1. HNi₉ (space group P3̄m1, No. 164), u: 3.0: PBEsol+Gutzwiller with U = 3 eV m*/m_band (Gutzwiller approximation) 1.07, Sommerfeld coefficient γ per formula unit in the Gutzwiller approximation 65.9 mJ/(mol K²), Gutzwiller rms local moment √⟨m_z²⟩ at the most magnetic site 1.22 Bohr magnetons
2. Cu2IO6 (space group P42/mnm): PBEsol+Gutzwiller m*/m_band (Gutzwiller approximation) 1.25, Sommerfeld coefficient γ per formula unit in the Gutzwiller approximation 15.1 mJ/(mol K²), Gutzwiller rms local moment √⟨m_z²⟩ at the most magnetic site 0.95 Bohr magnetons
3. KO₂Ti (space group R3̄m, No. 166): PBEsol+Gutzwiller m*/m_band (Gutzwiller approximation) 1.14, Sommerfeld coefficient γ per formula unit in the Gutzwiller approximation 8.2 mJ/(mol K²), Gutzwiller rms local moment √⟨m_z²⟩ at the most magnetic site 1.32 Bohr magnetons
4. FeIY (space group P3̄m1, No. 164): PBEsol+Gutzwiller m*/m_band (Gutzwiller approximation) 1.25, Sommerfeld coefficient γ per formula unit in the Gutzwiller approximation 7.6 mJ/(mol K²), Gutzwiller rms local moment √⟨m_z²⟩ at the most magnetic site 1.73 Bohr magnetons
5. CaLaNi₁₀ (space group P6/mmm, No. 191), u: 8.5: PBEsol+Gutzwiller with U = 8.5 eV m*/m_band (Gutzwiller approximation) 1.27, Sommerfeld coefficient γ per formula unit in the Gutzwiller approximation 50.5 mJ/(mol K²), Gutzwiller rms local moment √⟨m_z²⟩ at the most magnetic site 1.14 Bohr magnetons
6. InNi₆Sn (space group P6̄m2, No. 187): PBEsol+Gutzwiller m*/m_band (Gutzwiller approximation) 1.17, Sommerfeld coefficient γ per formula unit in the Gutzwiller approximation 10.5 mJ/(mol K²), Gutzwiller rms local moment √⟨m_z²⟩ at the most magnetic site 1.09 Bohr magnetons
7. Ni₅Sr (space group P6/mmm, No. 191), u: 5.0: PBEsol+Gutzwiller with U = 5 eV m*/m_band (Gutzwiller approximation) 1.11, Sommerfeld coefficient γ per formula unit in the Gutzwiller approximation 26.8 mJ/(mol K²), Gutzwiller rms local moment √⟨m_z²⟩ at the most magnetic site 1.02 Bohr magnetons